Computed values

RuCl(CO)* → RuCl* + CO* on Ru(0001)
functional: rev-vdW-DF2
remark: this method missed its lab check
activation barrier relative to the adsorbed reactant: 0.49 eV

isolated neutral Tc–Te atom pair, lowest electronic state found, relative to the separated-atom limit
functional: scalar-relativistic PBE0
remark: not checked against measurements
interatomic potential energy U(r) at r = 0.8 Å: 627.9 eV
interatomic potential energy U(r) at r = 0.9 Å: 396.1 eV
interatomic potential energy U(r) at r = 1 Å: 257.8 eV
interatomic potential energy U(r) at r = 1.1 Å: 170.0 eV
interatomic potential energy U(r) at r = 1.2 Å: 112.4 eV
interatomic potential energy U(r) at r = 1.3 Å: 74.37 eV

cubic diamond (carbon), Te_C, off-site Te, q = -1, total spin moment 1 μ_B
functional: HSE06
remark: from a small supercell, whose images affect the defect strongly
d(Te–C) for the 5th–6th nearest C atoms among those neighbouring Te or its original site: 2.14 Å
longitudinal spring constant between tellurium and its 5th through 6th nearest carbon atoms among the neighbors of its relaxed and initial positions: 9.3 eV/Å²
tellurium–carbon separation for the 7th closest C in the combined coordination environment of Te and its unrelaxed site: 2.26 Å
Te–C bond-stretching force constant (7th closest C atom among the neighbours of Te and of its original site): 11.3 eV/Å²

SiO2/Si3N4 interface, O atom (bonded to 2 Si at 1.67 to 1.68 Å and 1 Na at 2.56 Å; bonded to the added Na; 4.1 Å into the amorphous SiO2 from the interface) at interstitial Na (charge +1; 2.9 Å into the amorphous SiO2 from the interface) in a stack
functional: HSE06
remark: one small model of the interface
IAO-derived net atomic charge q(O) in the ground state: -0.93 e

amorphous form of InGaZnO4, O atom (bonded to 3 In and 1 Ga; 3.26 Å from the defect) at interstitial H (charge -1; as H on metal; nearest metals In at 1.8 Å, In at 2.0 Å, Ga at 3.0 Å, Ga at 3.0 Å and In at 3.1 Å)
functional: LAK on r2SCAN geometries
remark: such values missed their lab check; a learned potential made the glass; usually not the lowest form at this charge; includes a lasting rearrangement of the glass
¹⁷O QCC (C_Q): 2.45 MHz

amorphous oxide with a metal composition of In:Ga:Zn = 2:1:3, Zn atom (bonded to 4 O; 3.45 Å from the defect) at an O vacancy holding one H (charge -1; as H on metal; the missing O was bonded to 2 In and 1 Zn; nearest metals Zn at 1.8 Å, In at 2.1 Å, In at 2.3 Å, In at 3.3 Å and In at 3.4 Å)
functional: r2SCAN
remark: such values missed their lab check; a learned potential made the glass; metals trap two of the electrons, and in HSE06 such forms are almost never as stable as charge +1; includes a lasting rearrangement of the glass
⁶⁷Zn quadrupolar coupling constant C_Q: -13.5 MHz
EFG asymmetry parameter η: 0.64

Mo(110)-(2×1) with 0.5 ML of O in threefold hollow sites, Cl atom (in Cl3Ti; bonded to Ti, and to Mo of the surface) of the adsorbed product of the step TiCl4 → TiCl3* + Cl*, surface coverage 0.89 nm⁻²
functional: r2SCAN ΔSCF on r2SCAN+rVV10 geometries
remark: not checked against measurements; the product may have lower forms
BE(Cl 2p3/2) + Φ(adsorbate-free surface) − BE(Cl 2p3/2, Cl bonded to Ti in TiCl4 gas): -2.16 eV
initial-state component of the Cl 2p3/2 binding energy shift with respect to Cl bound to Ti in gaseous TiCl4, vacuum-referenced by adding the adsorbate-free surface's work function: 0.29 eV
final-state effect on the Cl 2p3/2 core-electron binding energy shift from Cl bonded to Ti in gaseous TiCl4, with energy scales aligned by adding the adsorbate-free surface's work function: -2.45 eV

Si-doped t-Hf0.5Zr0.5O2 (P42/nmc, 6.25% Si on cation sites), on a (111) polar-phase template at +2% epitaxial strain, in its own energetically favored orientation, one Hf15Zr15Si2O64 quasirandom configuration
functional: r2SCAN+rVV10
remark: not checked against measurements; the tetragonal cell is distorted, and is tetragonal only on average
average high-frequency dielectric constant ε_∞: 4.76

gallium(III) arsenide (F-43m), Be substituting for Ga at the (111) coherent twin boundary, rotational twin, charge state -1
functional: PBEsol on rescaled r2SCAN geometries (VASP)
remark: not checked against measurements; uncertain by about 0.005 eV from the potential step across the fault
dopant segregation energy at the site closest to the fault plane, taken from the side of the polar fault with the lower dopant energy, negative values meaning segregation is favored: 0.031 eV
minimum segregation energy over sites near the planar fault, for the side of the polar fault on which the defect has the lower energy, negative if bound to the fault: -0.001 eV

hydrogenated amorphous silicon carbonitride (SiCN:H) with 39% H (modelled as Si36N22C28H54), reaction Si-C + H2S → Si-SH + H-C of one molecule with one Si-C bond, at one 1.84 Å bond picked as typical, with the attacked Si bonded to 2 N and 2 C, and the leaving C to 2 H and 2 Si at angles of 106°, 113° and 114° to the bond
functional: r2SCAN+rVV10
remark: the glass is a bond-switching model
theoretical supercell bandgap at the Γ point prior to insertion of the molecule: 4.08 eV
theoretical Γ-point band gap of the supercell in the pre-reaction complex: 4.05 eV
theoretical Γ-point band gap of the cell at the transition state: 4.03 eV
theoretical Γ–Γ gap of the periodic cell in the product configuration: 4.04 eV

Mo interstitial in a-ZrB2, largest-void insertion with ionic relaxation, mean of the per-site values
functional: RPBE on r2SCAN geometries
remark: not checked against measurements; a learned potential made the glass
E_sol (ref. bulk Mo): 0.25 eV

N_O in amorphous In-Zn oxide (In:Zn = 1:5), O site originally coordinated by three Zn (1.90, 1.91, 1.92 Å) and one In (2.30 Å), E_F at the CBM, referenced to ½N2 and ½O2
functional: DD-PBE0
remark: a learned potential made the glass; not checked against measurements, and a related check on crystals missed; a single hole may be bound too weakly; one site in one model; may include the glass's own relaxation
defect formation energy E^f[X^q] for q = 0: 4.89 eV

alpha-Al2O3 (R-3c), interstitial Si, charge +4, no free-carrier scattering, 1e20 defects/cm³, 300 K, relaxation-time approximation
functional: HSE06 (partly with r2SCAN force constants) + T-matrix and Boltzmann transport
remark: the same calculation in r2SCAN missed its lab check on dopants that give free carriers; the defect's scattering is probably a little low
upper cutoff frequency for 50% of the cumulative phonon thermal conductivity: 3.8 THz
phonon mean free path at 50% cumulative thermal conductivity: 69 nm

perovskite-phase SrTiO3 with 2 tantalum substituted for titanium and 1 strontium vacancy for every 4 formula units, minimum-energy configuration among those sampled, fully optimized, C2 symmetry, a ≤ b ≤ c in pseudocubic notation
functional: PBEsol
remark: not checked against measurements; omits the quantum motion that keeps real SrTiO3 non-polar; includes local shifts around the defects
mean polar off-centring of titanium along the a axis: 0.000 Å
mean polar off-centring of titanium along the b axis: 0.000 Å
average polar displacement of Ti along c: 0.041 Å

hafnium mononitride (Fm-3m), H bound to the N vacancy, H in 6-fold Hf coordination
functional: RPBE on rescaled r2SCAN geometries
remark: not checked against measurements
interstitial H–vacancy binding energy without zero-point correction (positive = attractive): 1.54 eV
E_b(H–vacancy) for interstitial H (positive = bound, incl. r²SCAN ZPE): 1.68 eV

SrPtGe3 (I4mm), r2SCAN structure
functional: HSE06
a-axis ρ₀λ figure of merit in the constant-mean-free-path approximation: 16.3 ×10⁻¹⁶ Ω m²
product of bulk resistivity and electron mean free path for current along c, with constant mean free path: 20.8 ×10⁻¹⁶ Ω m²
ρλ product (constant mean free path, from the direction-averaged conductivity): 17.6 ×10⁻¹⁶ Ω m²